| crystal | symmetry | functional | remark | result | observed |
|---|---|---|---|---|---|
| Ti3Cu | Pm-3n | r2SCAN | the magnetic order is undecided | largest atomic moment 0.30 μB; magnetisation 0.00 T; size of the spin polarisation at Fermi level 0.00 %; lead of parallel spins over the best other order -3.8 meV per magnetic atom | - |
| TiV2O4 | Pnma | r²SCAN+U | - | largest atomic moment 2.17 μB; magnetisation 0.00 T; lead of parallel spins over the best other order -64 meV per magnetic atom | - |
| CrRh3O6 | R3 | HSE06 | the magnetic order is undecided | largest atomic moment 2.44 μB; magnetisation 0.34 T; lead of parallel spins over the best other order 1 meV per magnetic atom | - |
| Mn3Si | Pm-3n | r2SCAN | the magnetic order is undecided | largest atomic moment 2.92 μB; magnetisation 0.00 T; size of the spin polarisation at Fermi level 0.00 %; lead of parallel spins over the best other order -180 meV per magnetic atom | Mn3Si (DO3, Fm-3m): ordered moment 1.7 μB (for Mn, B site, neutron diffraction) |
| Ni6MnFe2Si3O16 | R3m | r2SCAN | the magnetic order is undecided | largest atomic moment 4.15 μB; magnetisation 0.73 T; lead of parallel spins over the best other order -101 meV per magnetic atom | - |
| CoPd2ZrO6 | Cmmm | r²SCAN+U | - | largest atomic moment 2.56 μB; magnetisation 0.00 T; lead of parallel spins over the best other order -17 meV per magnetic atom | - |
| YCoMnF7 | P21/c | r²SCAN+U | - | largest atomic moment 4.26 μB; lead of parallel spins over the best other order -16 meV per magnetic atom | - |
| Er2LuC2 | P21/m | r2SCAN | 4f moments left out; the magnetic order is undecided | largest atomic moment 0.07 μB; magnetisation 0.12 T; size of the spin polarisation at Fermi level 44 % | - |
| Ti5Mn4Al | P4/mmm | PBEsol | the magnetic order is undecided | largest atomic moment 0.75 μB; magnetisation 0.10 T; size of the spin polarisation at Fermi level 26 %; lead of parallel spins over the best other order 0.0 meV per magnetic atom | - |
| Ca4Cu2Fe2O9 | Pmc21 | r²SCAN+U | - | largest atomic moment 3.72 μB; magnetisation 0.00 T; lead of parallel spins over the best other order -322 meV per magnetic atom | - |
| TiW2O6 | P42/mnm | r²SCAN+U | - | largest atomic moment 0.92 μB; magnetisation 0.00 T; lead of parallel spins over the best other order -46 meV per magnetic atom | - |
| CuInO(AsO4) | P21/c | r²SCAN+rVV10 | the magnetic order is undecided | largest atomic moment 0.70 μB; magnetisation 0.12 T; lead of parallel spins over the best other order 0.0 meV per magnetic atom | - |
| Cu2IrO4 | P2/m | r²SCAN+rVV10 | - | largest atomic moment 0.57 μB; magnetisation 0.00 T; size of the spin polarisation at Fermi level 0.00 %; lead of parallel spins over the best other order -54 meV per magnetic atom | - |
| MnCr2O6 | P42/mnm | r²SCAN+U | - | largest atomic moment 2.70 μB; magnetisation 0.96 T; size of the spin polarisation at Fermi level 100 %; lead of parallel spins over the best other order 36 meV per magnetic atom | - |
| ZnCrF4 | Cmmm | r²SCAN+U | the magnetic order is undecided | largest atomic moment 3.15 μB; magnetisation 0.64 T; lead of parallel spins over the best other order 0.0 meV per magnetic atom | - |
| La4Ti2ReO12 | R-3 | HSE06 | - | largest atomic moment 1.40 μB; magnetisation 0.00 T; lead of parallel spins over the best other order -15 meV per magnetic atom | - |
| InTi2RuO5 | C2/m | r²SCAN+U | - | largest atomic moment 0.27 μB; magnetisation 0.00 T; lead of parallel spins over the best other order -37 meV per magnetic atom | - |
| CaFeIn | I4/mmm | r2SCAN | - | largest atomic moment 2.92 μB; magnetisation 0.47 T; size of the spin polarisation at Fermi level 12 %; lead of parallel spins over the best other order 11 meV per magnetic atom | - |
| Nb3Mn3Si2B | P-62m | r2SCAN | - | largest atomic moment 2.61 μB; magnetisation 0.00 T; size of the spin polarisation at Fermi level 0.00 %; lead of parallel spins over the best other order -67 meV per magnetic atom | - |
| Fe3ReO8 | P1 | HSE06 | - | largest atomic moment 3.87 μB; magnetisation 0.29 T; lead of parallel spins over the best other order -167 meV per magnetic atom | - |
| VTeF | P2/m | r²SCAN+rVV10 | the magnetic order is undecided | largest atomic moment 2.09 μB; magnetisation 0.41 T; size of the spin polarisation at Fermi level 79 %; lead of parallel spins over the best other order 2 meV per magnetic atom | - |
| YFeScCrN4 | C2/m | r2SCAN | - | largest atomic moment 3.25 μB; magnetisation 0.00 T; lead of parallel spins over the best other order -182 meV per magnetic atom | - |
| HfTiSe3 | R-3 | r²SCAN+rVV10 | - | largest atomic moment 1.09 μB; magnetisation 0.00 T; size of the spin polarisation at Fermi level 0.00 %; lead of parallel spins over the best other order -71 meV per magnetic atom | - |
| Cs3PrN2 | P-421m | r2SCAN | 4f moments left out; the magnetic order is undecided | largest atomic moment 0.14 μB; magnetisation 0.02 T; size of the spin polarisation at Fermi level 26 % | - |